First-principles data

Within HSE06 on HSE06+D3(BJ) geometries, a Mo atom (bonded to 5 S at 2.36 to 2.37 Å; 2.4 Å from the defect's centre; 3.0 Å into the monolayer MoS2 from the other interface) at an S vacancy (charge +1; spin moment 1 μB; 1.6 Å into the monolayer MoS2 from the interface) in a stack of amorphous Al2O3/monolayer MoS2 stack (remark: one small model of the interface) is found to have a q_IAO(Mo) in the ground state of 0.41 e.